DFT results

Y at the Σ5 symmetric tilt grain boundary with [001] tilt axis and (210) GB plane in bcc Mo (substituting on the most compressed Mo site, one solute atom per 0.89 nm²) was studied in r2SCAN (remark: this method missed its lab check), where its dopant or impurity segregation energy, bulk Mo substitutional site as zero (negative if trapped) equals -0.54 eV.

Within RPBE, Fe at the coincidence interface of Mo(001) with TiN(001) (one solute atom per 0.79 nm², matched at 8:9 surface cells, rotated by 45°, TiN strained by -0.7% and -0.7%) (remark: not checked against measurements; an idealized interface, with no sites tried inside the TiN) is found to have a segregation energy at the most stable site, relative to a substitutional site in bulk Mo (negative = favorable segregation) of -1.65 eV.